## triclinic PbCeAg2Br8 [P-1, no. 2]
r2SCAN+rVV10 results
calculated band gap: 0.42 eV

## trigonal NaTlMoBr6 [P-31c, no. 163]
r2SCAN+U+rVV10 results
calculated band gap: 0.66 eV

## SrNbTeO6 [P-31c]
HSE06 results
calculated band gap: 0.00 eV

## monoclinic CuNb2O6 [C2, no. 5]
r2SCAN+U results
calculated band gap: 1.59 eV
experimental value: CuNb2O6 (phase not stated): band gap = 1.9 eV (powder, p-type, solution combustion synthesis, calcined at 600 C)

## monoclinic Pd8Te2Se [C2/m, no. 12]
HSE06 results
calculated band gap: 0.00 eV

## SmCrS3 [Pnma]
HSE06 results
remark: 4f levels left out
calculated band gap: 1.06 eV

## C10H8N12O2Zn2 [C2/c]
HSE06 results
calculated band gap: 3.70 eV

## monoclinic ordered Hf0.25Zr0.5Ti0.25N [P2/m, no. 10]
HSE06 results
calculated band gap: 0.00 eV

## La3RhSn3Ge2 [P-62m]
HSE06 results
calculated band gap: 0.00 eV

## orthorhombic Ca4Pt3Cu [Pmm2, no. 25]
r2SCAN results
calculated band gap: 0.00 eV

## MgFe2(PO4)2 [C2/c]
HSE06 results
calculated band gap: 3.45 eV

## trigonal Li2NpBr6 [P-31c, no. 163]
HSE06 results
calculated band gap: 3.16 eV

## rhombohedral MgSb2Te4 [R-3m, no. 166]
HSE06 results
calculated band gap: 0.77 eV

## Sr6AlIr2O12 [C2/m]
HSE06 results
calculated band gap: 0.65 eV

## tetragonal LaPd4Ga2 [P42/mnm, no. 136]
r2SCAN results
calculated band gap: 0.00 eV

## monoclinic RuOsSb4 [P2/m, no. 10]
r2SCAN results
calculated band gap: 0.27 eV

## monoclinic C10H6I2 [Cc, no. 9]
HSE06 results
calculated band gap: 2.06 eV

## C8H6Br4 [P21/c]
HSE06 results
calculated band gap: 4.10 eV

## cubic SrPaF6 [Fm-3m, no. 225]
HSE06 results
calculated band gap: 3.30 eV

## AgZn2WO6 [P21/c]
HSE06 results
calculated band gap: 1.52 eV

## GdU4N4S5 [I4/mmm]
HSE06 results
calculated band gap: 0.00 eV

## tetragonal ScPd4Au3 [I4/mmm, no. 139]
HSE06 results
calculated band gap: 0.00 eV

## trigonal ordered Mg0.8Cd0.2S [P3m1, no. 156]
HSE06 results
calculated band gap: 3.22 eV

## hexagonal Gd3AlVS7 [P63, no. 173]
r2SCAN results
calculated band gap: 1.29 eV

## rhombohedral Mn15SnO24 [R-3, no. 148]
HSE06 results
calculated band gap: 0.13 eV

## tetragonal Li2LaPuF8 [I-4, no. 82]
r2SCAN results
calculated band gap: 1.01 eV

## rhombohedral NaY2BiO6 [R3, no. 146]
HSE06 results
calculated band gap: 3.45 eV

## orthorhombic CsLiFeS2 [Cmme, no. 67]
r2SCAN results
calculated band gap: 1.15 eV

## Ruddlesden–Popper Sr3Ti2O7
HSE06 results
calculated band gap: 3.44 eV
experimental value: band gap = 3.2 eV (layered perovskite)

## arsenopyrite FeAsS
HSE06 results
calculated band gap: 1.28 eV
experimental value: band gap = 0.78 eV

## hexagonal W2MoSe6 [P-6m2, no. 187]
HSE06 results
calculated band gap: 1.53 eV

## CsTc(PO4)2 [R-3]
HSE06 results
calculated band gap: 1.04 eV